Calculated properties

We ran PBE+U on monoclinic AgMnO4Rb3 (C2/c) and found that its formation energy from the elements is -1.4 eV per atom.
When InPS2 (P-6m2) is calculated with PBEsol, the formation energy from the elements is 0.1 eV per atom.
We ran vdW-DF on hexagonal MoP2 (P63/mmc) (remark: doubtful: it includes the strain energy of another functional's geometry) and found that its formation energy from the elements is 0.5 eV per atom.
We ran PBE+U on AgCuMnO3 (Pnna) and found that its formation energy from the elements is -1.1 eV per atom.
When tetragonal Ge4LiScZn4 (P4mm) is calculated with optB88-vdW, the formation energy from the elements is -0.1 eV per atom.
When Ba2Li2CS (P-6m2) is calculated with WC (remark: doubtful: it includes the strain energy of another functional's geometry), the formation energy from the elements is -0.4 eV per atom.
When tetragonal KLaRu2Se6 (P4/mmm) is calculated with MACE-MPA-0 (machine-learned potential), the formation energy from the elements is -0.7 eV per atom.
We ran SevenNet-0 (machine-learned potential) on LuScPCl (R3m) and found that its formation energy from the elements is -1.5 eV per atom.
When hexagonal Ge3MnO9Sr (P-6c2) is calculated with PBE+U, the formation energy from the elements is -2.2 eV per atom.
When orthorhombic O5SiW (Amm2) is calculated with LDA (remark: doubtful: it includes the strain energy of another functional's geometry), the formation energy from the elements is -2.4 eV per atom.
When AuSn8Sb (C222) is calculated with PBEsol, the formation energy from the elements is 0.0 eV per atom.
We ran PBE on monoclinic ordered Al0.5Ga1.5O3 (Cm) (remark: doubtful: it includes the strain energy of another functional's geometry) and found that its formation energy from the elements is -2.0 eV per atom.